First-principles data

formula; space group; expt.; theory; result
monoclinic In2Au; P21/m, No. 11; In2Au (Fm-3m): density 10.3 g/cm³; DFT-r2SCAN; "crystal density 10.50 g/cm^3; E_compound − E_competing phases 114 meV per atom; E_coh per atom 2.94 eV per atom; N(EF) 0.38 per eV per atom"
monoclinic Sn2Ti5S12; C2/m, No. 12; -; r2SCAN+rVV10; "crystal density 3.49 g/cm^3; E_compound − E_competing phases 39 meV per atom; E_coh per atom 4.87 eV per atom"
Cd2SnBi3; C2/m; -; DFT-r2SCAN; "crystal density 7.17 g/cm^3; E_compound − E_competing phases 73 meV per atom; E_coh per atom 1.97 eV per atom; N(EF) 0.23 per eV per atom"
CoFeO(AsO4); C2/c; -; r2SCAN+U; "crystal density 4.72 g/cm^3; E_compound − E_competing phases 16 meV per atom"
K35F39; P-1; -; r2SCAN+rVV10; "crystal density 2.46 g/cm^3; E_compound − E_competing phases 28 meV per atom; E_coh per atom 3.70 eV per atom"
orthorhombic InCaSrN; Cmcm, No. 63; -; DFT-r2SCAN; "crystal density 4.37 g/cm^3; E_compound − E_competing phases 5 meV per atom; E_coh per atom 3.53 eV per atom; N(EF) 0.281 per eV per atom"
orthorhombic NbCuAg2Se4; I222, No. 23; -; DFT-r2SCAN; "crystal density 5.79 g/cm^3; E_compound − E_competing phases 29 meV per atom; E_coh per atom 3.78 eV per atom"
orthorhombic Ru2NdSiC; Cmcm, No. 63; -; DFT-PBE; "crystal density 8.15 g/cm^3; E_compound − E_competing phases -72 meV per atom; N(EF) 0.52 per eV per atom"